Formula  Space group  Case  Theory  Remark  Result
tetragonal Zr₄CN₃  No. 123  substitutional B impurity at the C site (BC), 1 in 4  GGA-PBEsol  -  density of states within about 0.4 eV of the Fermi energy 0.294 states/eV per atom
hexagonal Ru₅Co₇  No. 187  substitutional Fe impurity at the Co site (FeCo) (site 2 of 4), 4.76% Fe  GGA-PBEsol  doubtful  density of states within about 0.4 eV of the Fermi energy 1.084 states/eV per atom; near-E_F spin polarization -15.65 %; total spin moment m_s of the cell 23.91 Bohr magnetons; maximum atom-resolved spin moment 2.559 Bohr magnetons
BaPdCuSb2  P4/nmm  neutral C interstitial, 30-atom cell  HSEsol  -  density of states within about 0.4 eV of the Fermi energy 0.337 states/eV per atom
rhombohedral MoAl₅  No. 167  substitutional Li impurity at the Mo site (LiMo), 1 in 8  HSE  -  density of states within about 0.4 eV of the Fermi energy 0.235 states/eV per atom